Computed values

Task: estimate the HSE06 on r2SCAN geometries result for an H atom (neighbours Ga at 1.63 Å (which has 3 O), In at 2.13 Å (5 O); nearest O at 2.55 and 2.68 Å) at interstitial H (charge -1; as H on metal; nearest metals Ga at 1.6 Å, In at 2.1 Å, Zn at 2.6 Å, Zn at 3.2 Å and Zn at 3.3 Å) in amorphous phase of InGaZnO₄ (3 K/ps quench) (remark: such values missed their lab check, which had only other elements; a learned potential made the glass; usually not the lowest form at this charge; includes a lasting rearrangement of the glass).
Answer: ²H NMR quadrupolar coupling parameter C_Q 0.057 MHz and EFG asymmetry parameter η 0.43